Computed values

[r²SCAN+rVV10] pristine Ru(101̄0), reaction MoCl5 → MoCl4* + Cl* at a full inhibitor layer of (dimethylamino)trimethylsilane (bound by SiMe3(NMe2) → SiC5H14N* + ½ H2; 2.2 per nm²), cell footprint 0.92 nm² (remark: r2SCAN+rVV10's magnetism here may be an artefact): net Bader charge of the reacting Mo atom at the TS = 1.31 e, net Bader charge of the reacting Cl atom at the TS = -0.52 e
[rev-vdW-DF2//r²SCAN+rVV10] TiN (100), bare, reaction NiCp2 → Ni(C5H5)* + C5H5* (NiCp2 = bis(cyclopentadienyl)nickel), cell footprint 1.16 nm² (remark: not checked against measurements): reaction energy with the products still adsorbed, referenced to the separated reactants = -3.05 eV
[transition-state theory on rev-vdW-DF2//r²SCAN+rVV10] amorphous SiO2 with 4.1 OH per nm², reaction RuCpEt(CO)2 → Ru(C5H5)Et(CO)* + CO (RuCpEt(CO)2 = dicarbonyl(cyclopentadienyl)(ethyl)ruthenium) at a full inhibitor layer of acetic acid (bound by AcOH + OH* → C2H3O2* + H2O; 3.4 per nm²), less one molecule per cell,, 1.45 nm² cell, gas at 10 Pa (remark: not checked against measurements; an unconfirmed saddle; one patch of a glass that a learned potential made; the slab has a lower form; with estimated vibrations): common logarithm of the forward reaction rate coefficient (per second, from the adsorbed state) at 250 °C = -8.5
[optB88-vdW//r²SCAN+rVV10] amorphous Si3N4 with 4.3 NH2 and 4.3 NH per nm², carrying the product of CoCp(CO)2 → Co(C5H5)(CO)* + CO, H2 adsorbed, cell footprint 1.16 nm² (remark: not checked against measurements; one patch of a glass that a learned potential made; the precursor's own reaction is doubtful; the slab has a lower form): energy of molecular adsorption, with negative values meaning bound = -0.12 eV